Formula	Symmetry	Functional	Result
Cu4Sc11Zn9	Cmmm, no. 65	DFT (r2SCAN)	nearest neighbours (Sc–Cu) 2.65 Å; nearest neighbours (Cu–Zn) 2.71 Å; nearest neighbours (Zn–Zn) 2.77 Å; nearest neighbours (Sc–Zn) 2.86 Å
Ir2Pt3Rh3	Immm, no. 71	DFT (r2SCAN)	nearest neighbours (Rh–Ir) 2.69 Å; nearest neighbours (Ir–Pt) 2.71 Å; nearest neighbours (Rh–Pt) 2.73 Å
CuGaTe4Cl4	P21/c	r2SCAN+rVV10	nearest neighbours (Ga–Cl) 2.16 Å; nearest neighbours (Cu–Cl) 2.41 Å; nearest neighbours (Cu–Te) 2.53 Å; nearest neighbours (Te–Te) 2.71 Å
BaCu5P2Zn	P4/mmm, no. 123	DFT (r2SCAN)	nearest neighbours (Cu–P) 2.29 Å; nearest neighbours (Cu–Cu) 2.54 Å; nearest neighbours (Cu–Zn) 2.54 Å; nearest neighbours (Ba–P) 3.40 Å
GePSc2	R-3m, no. 166	DFT (r2SCAN)	nearest neighbours (Sc–P) 2.62 Å; nearest neighbours (Sc–Ge) 2.81 Å
FeRh2Zn	P4/mmm, no. 123	DFT (r2SCAN)	nearest neighbours (Fe–Rh) 2.58 Å; nearest neighbours (Rh–Zn) 2.58 Å
Sr2MgZn4Sn3	P-4m2	DFT (r2SCAN)	nearest neighbours (Zn–Sn) 2.65 Å; nearest neighbours (Mg–Zn) 2.78 Å; nearest neighbours (Sr–Sn) 3.43 Å
Na4YPu3S8	R-3m	DFT (r2SCAN)	nearest neighbours (Y–S) 2.76 Å; nearest neighbours (Pu–S) 2.80 Å; nearest neighbours (Na–S) 2.93 Å